Calculated properties

With r²SCAN, we obtain for Mn2ZnGa (space group Pmmn, No. 59) a net magnetic moment of 0.00 μB per atom.
Calculations on Rb6OCl3 (space group R-3c, No. 167) with r2SCAN+rVV10 yield a net magnetic moment of 0.00 μB per atom.